compound; space group; case; theory; remark; result
an extra Ag atom in organosilicate glass (SiCOH) with one methyl group to each Si; -; mean over cells' lowest sites; r2SCAN meta-GGA; "not checked against measurements; the glass is a bond-switching model"; "transition level above valence band (+1/0) 3.38 eV; transition level above valence band (0/-1) 4.25 eV"
ZrSiO4 (zirconium silicate); I4_1/amd; tantalum interstitial; G0W0@r²SCAN + r²SCAN relaxation energies; "a lower state may be missing; spin-orbit coupling matters here, and is left out; less sure for a partly filled d or f shell; an unsure finite-size correction; the host's gap may be too narrow; not converged with the cell's size; not checked against measurements"; "transition level above valence band (+5/+4) 2.73 eV; transition level above valence band (+4/+3) 3.12 eV; transition level above valence band (+3/+2) 3.93 eV"